First-principles data

tetragonal K2Cu2HfS4 [P42/mcm] / PBE / heat of formation -1.07 eV per atom
cubic Ti2NbMo [Fm-3m] / PBE / K0 153 GPa
post-perovskite NaMgF3 / HSE06 / theoretical bandgap 9.36 eV
hexagonal RbLu2ScO5 [P-6m2] / r2SCAN+rVV10 / atomization energy per atom 6.61 eV per atom